1. Co₃In₆Te (space group #139), (310)-oriented surface: PET-MAD adsorption energy of whole CO2 by a learned potential, which relaxed the structures -0.32 eV